Calculated properties

Within HSE06, spinel Cu2GeO4 in I41/amd is found to have a computed least direct gap of 4.00 eV, a density of 5.73 g/cm³ and an energy above competing phases of 15 meV/atom.
Within r2SCAN, the (111) surface of Zr2Co2Zn in P4/mbm is found to have a surface energy of 1.9 J/m².
Within r2SCAN, palmierite-type Ba$_3$V$_2$O$_8$ is found to have a density-of-states mass of the electrons of 5.15 mₑ, a density-of-states mass of the holes of 5.61 mₑ, an electrons' least distance to the next band, among the states near their edge of 0.19 eV, an electron mass in the lightest direction of 2.19 mₑ, an electron mass in the heaviest direction of 2.92 mₑ and a distance from the electrons' edge to the other spin's of 0.00 eV.
K2NiF4-type Rb$_2$NiF$_4$ was studied in r2SCAN, where its net magnetic moment equals 0.0 μB per atom.